Simulation summary

Formula & System & Method & Remark & Result \\
\hline
gaseous CH2CHO & name: vinoxy radical & ωB97M-V//ωB97X-D3(BJ) & not checked against measurements & vertical ionization energy 10.17 eV; adiabatic ionization energy (the cation is rearranged) 9.04 eV; vertical electron affinity 1.61 eV; anion vertical detachment energy 1.90 eV \\
gaseous SiCl3(OSiMe3) & name: trichloro(trimethylsiloxy)silane & r2SCAN-D4//ωB97X-D3(BJ) & not checked against measurements & vertical ionization energy 9.86 eV; adiabatic ionization energy 9.33 eV; adiabatic electron affinity 0.52 eV; anion vertical detachment energy 2.70 eV \\
gaseous Mo(CO)3(PH3) & name: tricarbonyl(phosphine)molybdenum & ωB97M-V//ωB97X-D3(BJ) & not checked against measurements & vertical ionization energy 7.61 eV; vertical electron affinity 0.92 eV; adiabatic electron affinity 1.05 eV; anion vertical detachment energy 1.17 eV \\
gaseous GaH2Me & name: dihydrido(methyl)gallium & r2SCAN-D4//ωB97X-D3(BJ) & this method's mean absolute error is over its lab check's limit & vertical ionization energy 10.16 eV \\
gaseous FeOCl & name: chlorooxoiron & CCSD(T)//ωB97X-D3(BJ) & not checked against measurements; a ground state's spin is unsure & vertical ionization energy 11.07 eV; vertical electron affinity 2.37 eV; adiabatic electron affinity 2.43 eV \\
gaseous BEt & name: ethylboron & ωB97M-V//ωB97X-D3(BJ) & - & vertical ionization energy 8.62 eV \\
gaseous CrCl & name: chromium monochloride & CCSD(T)//ωB97X-D3(BJ) & not checked against measurements & vertical ionization energy 8.30 eV; adiabatic ionization energy 8.20 eV; vertical electron affinity 1.05 eV \\
gaseous CS & name: carbon monosulfide & B2GP-PLYP-D3(BJ)//ωB97X-D3(BJ) & spin-contaminated & vertical ionization energy 11.52 eV; adiabatic ionization energy 11.43 eV \\
gaseous NbOF2 & name: difluorooxoniobium & CCSD(T)//ωB97X-D3(BJ) & not checked against measurements & vertical ionization energy 9.12 eV; adiabatic ionization energy 8.82 eV; vertical electron affinity 1.51 eV; adiabatic electron affinity 1.65 eV; anion vertical detachment energy 1.69 eV \\
gaseous WClBr & name: bromochlorotungsten & ωB97M-V//ωB97X-D3(BJ) & not checked against measurements; a ground state's spin is unsure & vertical ionization energy 8.23 eV; adiabatic ionization energy 7.99 eV; vertical electron affinity 1.93 eV \\
gaseous GaH3(NMe3) & name: trihydrido(trimethylamine)gallium & ωB97M-V//ωB97X-D3(BJ) & not checked against measurements & vertical ionization energy 9.80 eV; adiabatic ionization energy 8.72 eV \\
gaseous SiCl2(NH2) & name: amidodichlorosilicon & PBE0-D3(BJ)//ωB97X-D3(BJ) & not checked against measurements & vertical ionization energy 8.31 eV; adiabatic ionization energy 7.08 eV; vertical electron affinity 1.04 eV; adiabatic electron affinity 2.10 eV; anion vertical detachment energy 3.12 eV \\
gaseous PEt2 & name: diethylphosphorus & ωB97M-V//ωB97X-D3(BJ) & not checked against measurements & vertical ionization energy 7.78 eV; adiabatic ionization energy 7.28 eV; vertical electron affinity 0.62 eV; adiabatic electron affinity 0.77 eV; anion vertical detachment energy 0.84 eV \\
gaseous WO & name: tungsten monoxide & CCSD(T)//ωB97X-D3(BJ) & not checked against measurements; a ground state's spin is unsure & vertical ionization energy 7.95 eV; adiabatic ionization energy 7.96 eV \\
gaseous MoOCl3 & name: trichlorooxomolybdenum & CCSD(T)//ωB97X-D3(BJ) & not checked against measurements & vertical ionization energy 8.86 eV; adiabatic ionization energy 8.62 eV; vertical electron affinity 2.50 eV; adiabatic electron affinity 3.07 eV; anion vertical detachment energy 3.41 eV \\
gaseous GeHBr & name: bromogermylene & ωB97M-V//ωB97X-D3(BJ) & - & vertical ionization energy 9.45 eV \\
gaseous CoH & name: cobalt monohydride & r2SCAN-D4//ωB97X-D3(BJ) & not checked against measurements & vertical ionization energy 8.18 eV; adiabatic ionization energy 8.19 eV; vertical electron affinity 0.72 eV \\
gaseous Sb(SH)3 & name: tris(sulfanyl)antimony & r2SCAN-D4//ωB97X-D3(BJ) & not checked against measurements & vertical ionization energy 8.78 eV; adiabatic ionization energy 8.49 eV; vertical electron affinity 0.17 eV; adiabatic electron affinity 1.27 eV; anion vertical detachment energy 2.57 eV \\
gaseous SiCl2(OMe2) & name: dichloro(dimethyl ether)silicon & r2SCAN-D4//ωB97X-D3(BJ) & not checked against measurements & vertical ionization energy 8.33 eV; adiabatic ionization energy 7.41 eV; adiabatic electron affinity (the anion is in loosely held pieces) 0.93 eV; anion vertical detachment energy (the anion is in loosely held pieces) 1.74 eV \\
gaseous InO(OH) & name: hydroxooxoindium & r2SCAN-D4//ωB97X-D3(BJ) & not checked against measurements & vertical ionization energy 9.39 eV; adiabatic ionization energy 9.19 eV; vertical electron affinity 0.81 eV; adiabatic electron affinity 1.67 eV; anion vertical detachment energy 2.68 eV \\
gaseous B(vinyl)2 & name: divinylboron & ωB97M-V//ωB97X-D3(BJ) & not checked against measurements & vertical ionization energy 6.26 eV; adiabatic ionization energy 6.17 eV; vertical electron affinity 0.11 eV; adiabatic electron affinity 0.53 eV; anion vertical detachment energy 0.85 eV \\
gaseous Si(OEt)2 & name: diethoxosilicon & CCSD(T)//ωB97X-D3(BJ) & not checked against measurements & vertical ionization energy 9.09 eV; adiabatic ionization energy 8.40 eV \\
gaseous SeI4 & name: selenium tetraiodide & ωB97M-V//ωB97X-D3(BJ) & not checked against measurements & vertical ionization energy 8.14 eV; adiabatic ionization energy (the cation is rearranged) 7.43 eV; adiabatic electron affinity (the anion is rearranged) 4.00 eV \\
gaseous Ti(NEtMe)4 & name: tetrakis(ethylmethylamido)titanium & PBE0-D3(BJ)//ωB97X-D3(BJ) & not checked against measurements & vertical ionization energy 6.94 eV; adiabatic ionization energy 6.51 eV; adiabatic electron affinity 0.40 eV; anion vertical detachment energy 0.91 eV \\
gaseous Zn(SMe)2 & name: bis(methanethiolato)zinc & r2SCAN-D4//ωB97X-D3(BJ) & not checked against measurements & vertical ionization energy 8.36 eV; adiabatic ionization energy 8.20 eV; adiabatic electron affinity 0.67 eV; anion vertical detachment energy 1.71 eV \\
gaseous NiS & name: nickel monosulfide & PBE0-D3(BJ)//ωB97X-D3(BJ) & not checked against measurements & vertical ionization energy 8.63 eV; adiabatic ionization energy 8.61 eV \\
gaseous YBr & name: yttrium monobromide & PBE0-D3(BJ)//ωB97X-D3(BJ) & not checked against measurements & vertical ionization energy 6.35 eV; adiabatic ionization energy 6.31 eV; vertical electron affinity 0.74 eV; adiabatic electron affinity 0.85 eV; anion vertical detachment energy 0.96 eV \\
gaseous SeOF & name: fluorooxoselenium & r2SCAN-D4//ωB97X-D3(BJ) & not checked against measurements & vertical ionization energy 10.02 eV; adiabatic ionization energy 9.95 eV; vertical electron affinity 1.29 eV; anion vertical detachment energy 1.71 eV \\
gaseous Ge(OH)3 & name: trihydroxogermanium & r2SCAN-D4//ωB97X-D3(BJ) & not checked against measurements & vertical ionization energy 8.84 eV; adiabatic ionization energy 7.80 eV; vertical electron affinity 1.38 eV; adiabatic electron affinity 2.34 eV; anion vertical detachment energy 3.06 eV \\
gaseous TeOF4 & name: tetrafluorooxotellurium & PBE0-D3(BJ)//ωB97X-D3(BJ) & not checked against measurements & vertical ionization energy 12.64 eV; adiabatic ionization energy 11.78 eV; vertical electron affinity 2.31 eV; anion vertical detachment energy 5.15 eV \\
gaseous Co(OH) & name: hydroxocobalt & CCSD(T)//ωB97X-D3(BJ) & not checked against measurements; not a one-electron transition, so may not be a spectrum's first strong band & vertical ionization energy 8.02 eV \\
gaseous Sc(OMe)2 & name: dimethoxoscandium & CCSD(T)//ωB97X-D3(BJ) & not checked against measurements & vertical ionization energy 5.85 eV; adiabatic ionization energy 5.75 eV; vertical electron affinity 0.75 eV; adiabatic electron affinity 0.82 eV; anion vertical detachment energy 0.83 eV \\